Within mBEEF, a substitutional Al impurity at the Ge site (AlGe) (next to 2 Ge and 2 Sn) in Sn5Ge5Si2 in Pm (1/10 substitution) is found to have an average DOS within approximately ±0.4 eV of the Fermi level of 0.163 states/eV per atom.
A neutral Sc vacancy (VSc) in ScPdNi4 in F-43m (periodic cell with 24 atoms) was studied in TM, where its average DOS within approximately ±0.4 eV of the Fermi level equals 1.441 states/eV per atom.
Within r²SCAN, a neutral Mo vacancy (site 3 of 8) in Mo8P5 in Pm (26-atom cell) is found to have an average DOS within approximately ±0.4 eV of the Fermi level of 0.586 states/eV per atom.
A neutral Si vacancy (VSi) in YRh4Si2 in P4_2/mnm (periodic cell with 28 atoms) was studied in r²SCAN+SOC, where its average DOS within approximately ±0.4 eV of the Fermi level equals 0.687 states/eV per atom.